DFT results

Task: estimate the r2SCAN result for Ru (space group Fm-3m) ((111)[11-2] shear test under a steady hydrostatic tensile preload of 2 GPa, otherwise free to deform, stress and strain zeroed after preloading).
Answer: stiffness of the softest long-wavelength acoustic wave (at 7% shear strain) 128.2 GPa

Task: estimate the PBEsol result for Co (space group Fm-3m) ([100] tensile deformation with full transverse and shear relaxation) (remark: past the first instability in PBEsol).
Answer: stiffness of the softest long-wavelength acoustic wave (at 15% tensile strain) -8.3 GPa, stiffness of the softest long-wavelength acoustic wave (at 17.5% tensile strain) -19.4 GPa and stiffness of the softest long-wavelength acoustic wave (at 27.5% tensile strain) -50.4 GPa